Calculated properties

r²SCAN+rVV10 shifted to the HSE06 gap gives AgAuBr₄ [C2/c, #15] a static refractive index n(0) of 2.52, an optical permittivity ε_opt of 6.34, a refractive index at a wavelength of 589 nm of 2.83, a long-wavelength refractive-index anisotropy of 0.510, an optical anisotropy Δn (589 nm) of 0.611 and a photon energy hν at the 1 per micron onset of direct absorption of 1.61 eV.
r²SCAN+rVV10 shifted to the HSE06 gap gives Ag2AsPS4 [P1] a static refractive index n(0) of 2.61, an optical permittivity ε_opt of 6.82, a refractive index at a wavelength of 589 nm of 2.83, a long-wavelength refractive-index anisotropy of 0.258, an optical anisotropy Δn (589 nm) of 0.343 and an Abbe number of 8.5.